Compound	Symmetry	Functional	Directionally averaged hole effective mass (harmonic mean) [mₑ]
HfZr2TiS4O4	C2	r2SCAN	0.352